* substrate-free (-201) film of beta-Ga<sub>2</sub>O<sub>3</sub> (C2/m) made up of 10 cationic layers, indexed on a 12.2 × 3.0 × 5.8 Å cell, bare: one-shot HSE06 on r2SCAN+rVV10 orbitals and geometries (remark: not checked against measurements; the k-mesh can miss a band edge) ionisation energy (mean of both faces) 8.88 eV, electron affinity (mean of both faces) 4.94 eV, computed band gap (counting any surface states) 3.9 eV
* substrate-free Hf<sub>0.5</sub>Zr<sub>0.5</sub>O<sub>2</sub> film 6 cation layers thick, cut parallel to the (001) plane of the monoclinic P21/c crystal, Hf and Zr in alternate planes, with 1 × (O added as a peroxide) on each face per 27 Å² cell: r2SCAN+rVV10 (remark: the same calculation in HSE06 missed its lab check; the k-mesh can miss a band edge) ionisation energy (from the bulk band edge, face with the higher vacuum level) 7.88 eV, ionisation energy (from the bulk band edge, face with the lower vacuum level) 7.54 eV